Calculated properties

r²SCAN run on ScTi5Rh6 (Cmmm) finished: Drude plasma frequency = 3.81 eV, root-mean-square Fermi velocity = 3.59 ×10⁵ m/s, ρ0λ product = 13.9 ×10⁻¹⁶ Ω m², minimum plasma energy ħω_p = 2.86 eV, Drude plasma energy (maximum over directions) = 4.68 eV, resistivity × MFP along the best axis = 8.73 ×10⁻¹⁶ Ω m²
r²SCAN run on monoclinic InZn₃Ir₂Ca₂ (Cm) finished: Drude plasma frequency = 3.78 eV, root-mean-square Fermi velocity = 5.42 ×10⁵ m/s, ρ0λ product = 20.9 ×10⁻¹⁶ Ω m², minimum plasma energy ħω_p = 2.52 eV, Drude plasma energy (maximum over directions) = 4.51 eV, resistivity × MFP along the best axis = 15.7 ×10⁻¹⁶ Ω m²
r²SCAN run on orthorhombic Mo₁₃Ta₃ (Amm2) finished: Drude plasma frequency = 6.50 eV, root-mean-square Fermi velocity = 7.52 ×10⁵ m/s, ρ0λ product = 9.66 ×10⁻¹⁶ Ω m², minimum plasma energy ħω_p = 6.45 eV, Drude plasma energy (maximum over directions) = 6.54 eV, resistivity × MFP along the best axis = 9.52 ×10⁻¹⁶ Ω m²
r²SCAN run on tetragonal Zn₁₁Y (I4₁/amd) finished: Drude plasma frequency = 3.94 eV, root-mean-square Fermi velocity = 6.45 ×10⁵ m/s, ρ0λ product = 22.1 ×10⁻¹⁶ Ω m², minimum plasma energy ħω_p = 3.64 eV, Drude plasma energy (maximum over directions) = 4.49 eV, resistivity × MFP along the best axis = 18.0 ×10⁻¹⁶ Ω m²
r2SCAN+rVV10 run on SrPd2Bi2 (P4/nmm) finished: Drude plasma frequency = 3.98 eV, root-mean-square Fermi velocity = 5.67 ×10⁵ m/s, ρ0λ product = 19.4 ×10⁻¹⁶ Ω m², minimum plasma energy ħω_p = 2.28 eV, Drude plasma energy (maximum over directions) = 4.60 eV, resistivity × MFP along the best axis = 14.9 ×10⁻¹⁶ Ω m²
r²SCAN run on tetragonal Mn₂CrGeN (P4̄m2) finished: Drude plasma frequency = 3.55 eV, root-mean-square Fermi velocity = 4.43 ×10⁵ m/s, ρ0λ product = 17.6 ×10⁻¹⁶ Ω m², minimum plasma energy ħω_p = 2.07 eV, Drude plasma energy (maximum over directions) = 4.09 eV, resistivity × MFP along the best axis = 13.5 ×10⁻¹⁶ Ω m²
r²SCAN run on orthorhombic Ni₃Tb₂B₆ (Cmmm) finished: Drude plasma frequency = 3.28 eV, root-mean-square Fermi velocity = 3.79 ×10⁵ m/s, ρ0λ product = 19.0 ×10⁻¹⁶ Ω m², minimum plasma energy ħω_p = 2.72 eV, Drude plasma energy (maximum over directions) = 3.56 eV, resistivity × MFP along the best axis = 16.3 ×10⁻¹⁶ Ω m²
r²SCAN run on La2NiAuC (P4/mmm) finished: Drude plasma frequency = 4.37 eV, root-mean-square Fermi velocity = 4.44 ×10⁵ m/s, ρ0λ product = 12.2 ×10⁻¹⁶ Ω m², minimum plasma energy ħω_p = 3.89 eV, Drude plasma energy (maximum over directions) = 5.20 eV, resistivity × MFP along the best axis = 8.33 ×10⁻¹⁶ Ω m²
r²SCAN run on hexagonal Li₂Sb (P6̄2c) finished: Drude plasma frequency = 2.80 eV, root-mean-square Fermi velocity = 6.22 ×10⁵ m/s, ρ0λ product = 58.4 ×10⁻¹⁶ Ω m², minimum plasma energy ħω_p = 0.55 eV, Drude plasma energy (maximum over directions) = 4.78 eV, resistivity × MFP along the best axis = 22.1 ×10⁻¹⁶ Ω m²
r²SCAN run on tetragonal NiTbSb₂ (P4/nmm) finished: Drude plasma frequency = 4.06 eV, root-mean-square Fermi velocity = 5.08 ×10⁵ m/s, ρ0λ product = 17.0 ×10⁻¹⁶ Ω m², minimum plasma energy ħω_p = 2.54 eV, Drude plasma energy (maximum over directions) = 4.63 eV, resistivity × MFP along the best axis = 13.4 ×10⁻¹⁶ Ω m²
r²SCAN run on hexagonal Fe₃TaB₂ (P6/mmm) finished: Drude plasma frequency = 3.15 eV, root-mean-square Fermi velocity = 3.09 ×10⁵ m/s, ρ0λ product = 16.2 ×10⁻¹⁶ Ω m², minimum plasma energy ħω_p = 2.95 eV, Drude plasma energy (maximum over directions) = 3.52 eV, resistivity × MFP along the best axis = 14.4 ×10⁻¹⁶ Ω m²
r²SCAN run on LiTh2Ir4Si3 (P-4m2) finished: Drude plasma frequency = 3.17 eV, root-mean-square Fermi velocity = 3.36 ×10⁵ m/s, ρ0λ product = 18.3 ×10⁻¹⁶ Ω m², minimum plasma energy ħω_p = 2.82 eV, Drude plasma energy (maximum over directions) = 3.33 eV, resistivity × MFP along the best axis = 16.9 ×10⁻¹⁶ Ω m²